First-principles data

Compound, Space group, System, Functional, Remark, Result
BaSbSe2F, "P2_1/c, #14", "point defect Na(Ba), 1-in-8 replacement", SevenNet-0+D3(BJ) (machine-learned potential), -, energy of substitution 3.3 eV
In2Ga4Te3S3, -, atomically thin sheet, r²SCAN+D3(BJ), doubtful, electron affinity (EA) 4.0 eV
VSn3SSe7, Cm, "sheet, 1 layer", r²SCAN+D3(BJ), doubtful, electron work function 5.8 eV
Rb2MgCl2Br2, "I4/mmm, #139", "point defect V(Mg)^{×}, 35-atom supercell", B3PW91, -, computed largest energy gap near the Fermi level 5.342 eV; total magnetization of the cell 2 μB; largest local magnetic moment (spin contribution) 0.435 μB